HISS+SOC gives Pb4S3Te [R3m] (remark: doubtful: it relaxed to a cell whose proportions differ from the given one's by over 8%) a volume of 31 Å³/atom.
r2SCAN+D3(BJ) gives NbBS [R-3m] a density of 5.396 g/cm³, a mean distance to the nearest neighbour of 2.244 Å, a lattice constant a of 3.193 Å, a lattice constant c of 28.40 Å and a mean distance from the S site to its 3 nearest neighbours of 2.462 Å.
DFT (r2SCAN) predicts that TlAsF$_{6}$ [R$\bar{3}$m, rhombohedral] has a volume of 16 Å³/atom.
HSE12 predicts that the Hf-Au-In-Ga compound Hf$_{2}$Au$_{2}$InGa [P$\bar{4}$m2, tetragonal] has a volume of 21 Å³/atom.
PET-OMat-S (machine-learned potential) predicts that the Ag-Sn compound AgSn$_{4}$ [I4/mmm, tetragonal] has an energy of formation of 0.0 eV/atom.
DFT (r2SCAN) gives Ni3Ga [Pm-3m] a net moment of 0.2 μB/atom. In the lab, Ni3Ga (Pm-3m) shows a saturation moment per atom of 0.122 μB (doped with 1 at.% Fe; printed per Fe atom, magnetization).
HSEsol gives β-MoB (under biaxial strain of +3.6% in the (100) plane, other dimensions fixed) a calculated band gap of 0.0 eV. In experiments on unstrained MoB (β, Cmcm), the band gap is 0 eV (metallic, no gap).
DFT (LDA) gives cobalt nitride (CoN) [F$\bar{4}$3m, cubic] (-4.5% [110] uniaxial strain, lateral dimensions fixed) a lowest optical phonon at the zone centre (negative if imaginary) of 702.1 cm⁻¹.